At the DFT (r2SCAN) level, orthorhombic Pd3 W1 (100) (Pmmn, No. 59) (6.8-Å-thick slab) shows a N(E) within ~0.2 eV of E_F of 0.859 states/eV per atom.

At the hybrid DFT (HSE06) level, orthorhombic Cd2 Hg1 S2 Se1 (100) (Cmc2_1, No. 36) (12.6-Å-thick slab) shows an E_vac − E_CBM of 4.34 eV.

At the DFT (PBEsol) level, tetragonal Ag1 Cu1 In8 Ni2 (P422, No. 89) shows a N(E) within ~0.4 eV of E_F of 0.441 states/eV per atom.

According to optB88-vdW, a neutral Ga vacancy (4-fold site) in Ba2Ga3Al4Ge (P-4m2) (40-atom cell, from the pure elements) (remark: doubtful: it includes the strain energy of another functional's geometry) has a formation energy of 0.99 eV.

According to OFR2, a substitutional Cr atom (CrNi) in fcc nickel (sublattice concentration 1/27) (remark: doubtful) has a total spin moment per cell of 17.91 μB.

According to r²SCAN+D3(BJ)-ATM, a two-dimensional crystal of monoclinic Bi2 Sb4 Se3 Te6 (Cm, No. 8) (1L nanosheet) has a calculated VBM–CBM gap of 0.90 eV.

At the PET-MAD-S 1.6 (machine-learned potential) level, a neutral W-on-Nb antisite in NbWRuCo5 (Pmm2) (32-atom cell, from the pure elements) shows a formation energy of 0.55 eV.

According to SCAN, rhombohedral Ge3 Se2 Sn2 Te3 (11-20) (R3m, No. 160) (8.3-Å-thick slab) (remark: doubtful: it includes the strain energy of another functional's geometry) has a surface energy of 0.28 J/m2.

At the rev-vdW-DF2 level, ScSb3Se4Te2 (Cm) shows a volume per atom of 28.1 Å^3/atom.

At the DFT (PBEsol) level, a neutral native Ca interstitial (Ca_i) in tetragonal Au6 Ca1 Ge2 (P4/mmm, No. 123) (36-atom supercell, elemental reference states) shows a formation energy of -0.11 eV.

According to BEEF-vdW, tetragonal In8 Mg1 (I4/mmm, No. 139) (remark: doubtful) has a N(E) within ~0.2 eV of E_F of 0.477 states/eV per atom.

At the r²SCAN+D3(BJ)-ATM level, tetragonal Pt5 Rh4 (I4/mmm, No. 139) shows a N(E) within ~0.2 eV of E_F of 1.740 states/eV per atom.